Calculated properties

formula & space group & system & theory & remark & result \\
\hline
CaHf$_7$O$_{15}$ (calcium hafnium oxide) & P1 & - & DFT-r2SCAN & - & mean atomic volume 12 A^3/atom \\
Sc5Ir4Ge10 & P4/mbm & (110) surface & BEEF-vdW, on RPBE's structures & - & adsorption energy ΔE_H calculated with the BEEF-vdW functional -0.48 eV; ΔE_CO* (BEEF-vdW) -1.40 eV; BEEF-vdW adsorption energy difference E$_{ads}$(H) − E$_{ads}$(CO) 0.92 eV \\
intermetallic Nb$_6$PdGa & Pm-3 & - & DFT-r2SCAN & - & mean atomic volume 17 A^3/atom \\
CaHf4N6 & Cmcm & - & HSE06 with spin-orbit coupling where it matters, averaged at 300 K, over all directions & - & ⟨m$_h$*⟩ (HSE06) 1.41 m₀ \\
Tl$_2$Pt$_2$O$_7$ (thallium platinum oxide) & Fd-3m & non-spin-polarized & DFT-r2SCAN & - & density ρ 11.44 g/cm^3; cohesive energy 4.07 eV/atom \\
Ti$_6$PdGaN$_2$ (titanium palladium gallium nitride) & Fm-3m & - & DFT-r2SCAN & the magnetic order is undecided & largest atom-resolved magnetic moment 0.21 μB; μ$_{0M}$ 0.15 T; absolute DOS spin polarization at E$_F$ 52 %; ferromagnetic stabilization energy relative to the lowest competing magnetic order 1.5 meV per magnetic atom \\
tricadmium silicate (Cd$_3$SiO$_5$) & P4/nmm & - & DFT-HSE06 & - & calculated minimum vertical gap between the valence and conduction bands 2.52 eV \\
ScGaO$_3$ (scandium gallium oxide) & R3c & - & DFT-r2SCAN & - & bulk modulus 194 GPa \\